DFT results

* TiVB4 (space group Immm): DFT (r2SCAN) mean specific surface energy of the Wulff polyhedron 2.716 J/m^2, equilibrium morphology flatness 1.07, elongation ratio of the Wulff shape 1.01, sphericity (Wulff construction) 0.90, ΔEf (5 nm particle) -0.754 eV/atom
* ScPtGe (space group Pnma): DFT (r2SCAN) mean specific surface energy of the Wulff polyhedron 1.45 J/m^2, area fraction of the dominant facet family in the Wulff shape 35 %, equilibrium morphology flatness 1.18, elongation ratio of the Wulff shape 1, sphericity (Wulff construction) 0.95, ΔEf (5 nm particle) -0.950 eV/atom
* Sc4Pd2In5 (space group Pbam): DFT (r2SCAN) mean specific surface energy of the Wulff polyhedron 1.02 J/m^2, area fraction of the dominant facet family in the Wulff shape 21 %, equilibrium morphology flatness 1.147, elongation ratio of the Wulff shape 1.06, sphericity (Wulff construction) 0.94, ΔEf (5 nm particle) -0.469 eV/atom
* V3Cr4 (space group R3m): DFT (PBEsol) mean specific surface energy of the Wulff polyhedron 3.41 J/m^2, area fraction of the dominant facet family in the Wulff shape 31 %, equilibrium morphology flatness 1, elongation ratio of the Wulff shape 1.01, sphericity (Wulff construction) 0.96, ΔEf (5 nm particle) 0.240 eV/atom
* Mg2Cu3Zn (space group R-3m): r2SCAN+rVV10 mean specific surface energy of the Wulff polyhedron 1.585 J/m^2, equilibrium morphology flatness 1, elongation ratio of the Wulff shape 1, sphericity (Wulff construction) 0.98, ΔEf (5 nm particle) 0.011 eV/atom
* LaCu3 (space group R-3m): DFT (r2SCAN) mean specific surface energy of the Wulff polyhedron 1.072 J/m^2, area fraction of the dominant facet family in the Wulff shape 43 %, equilibrium morphology flatness 1, elongation ratio of the Wulff shape 1.05, sphericity (Wulff construction) 0.97, ΔEf (5 nm particle) 0.030 eV/atom
* La3Cu2In3 (space group Cmcm): r2SCAN+rVV10 mean specific surface energy of the Wulff polyhedron 1.03 J/m^2, area fraction of the dominant facet family in the Wulff shape 26 %, equilibrium morphology flatness 1.15, elongation ratio of the Wulff shape 1.09, sphericity (Wulff construction) 0.94, ΔEf (5 nm particle) -0.252 eV/atom
* YHfSn (space group I4/mmm): DFT (r2SCAN) mean specific surface energy of the Wulff polyhedron 1.08 J/m^2, equilibrium morphology flatness 1.57, elongation ratio of the Wulff shape 1, ΔEf (5 nm particle) -0.352 eV/atom
* Cu2MgSiTeSe3 (space group Pmn21): r2SCAN+rVV10 mean specific surface energy of the Wulff polyhedron 0.45 J/m^2
* CaGa2I6 (space group R-3): r2SCAN+rVV10 (remark: with most of the surface rearranged) mean specific surface energy of the Wulff polyhedron 0.19 J/m^2, equilibrium morphology flatness 1, elongation ratio of the Wulff shape 1.254, ΔEf (5 nm particle) -0.870 eV/atom
* Hf6In2N (space group Fm-3m): DFT (r2SCAN) mean specific surface energy of the Wulff polyhedron 1.683 J/m^2, area fraction of the dominant facet family in the Wulff shape 62 %, equilibrium morphology flatness 1, elongation ratio of the Wulff shape 1, sphericity (Wulff construction) 0.93, ΔEf (5 nm particle) -0.282 eV/atom
* Ti3NbIr2 (space group P4/mmm): DFT (r2SCAN) mean specific surface energy of the Wulff polyhedron 2.15 J/m^2, equilibrium morphology flatness 1, elongation ratio of the Wulff shape 1.09, sphericity (Wulff construction) 0.95, ΔEf (5 nm particle) -0.397 eV/atom
* La2NiOsO6 (space group P21/c): DFT (r2SCAN) mean specific surface energy of the Wulff polyhedron 1.344 J/m^2, area fraction of the dominant facet family in the Wulff shape 17 %, equilibrium morphology flatness 1.05, elongation ratio of the Wulff shape 1.03, sphericity (Wulff construction) 0.95, ΔEf (5 nm particle) -2.326 eV/atom
* HfTa3Si2 (space group Fmm2), face: (1 1 0): DFT (r2SCAN) mean specific surface energy of the Wulff polyhedron 2.61 J/m^2, equilibrium morphology flatness 1.06, elongation ratio of the Wulff shape 1.04, sphericity (Wulff construction) 0.96, ΔEf (5 nm particle) -0.308 eV/atom, {110} Wulff area fraction 10 %
* Ca3Cd4Sn4 (space group Immm), face: (0 0 1): r2SCAN+rVV10 mean specific surface energy of the Wulff polyhedron 0.74 J/m^2, area fraction of the dominant facet family in the Wulff shape 34 %, equilibrium morphology flatness 1.085, elongation ratio of the Wulff shape 1.05, sphericity (Wulff construction) 0.96, ΔEf (5 nm particle) -0.309 eV/atom
* KCuTiTe3 (space group Cmcm): r2SCAN+rVV10 mean specific surface energy of the Wulff polyhedron 0.411 J/m^2, area fraction of the dominant facet family in the Wulff shape 32 %, equilibrium morphology flatness 1.11, elongation ratio of the Wulff shape 1.12, sphericity (Wulff construction) 0.93, ΔEf (5 nm particle) -0.700 eV/atom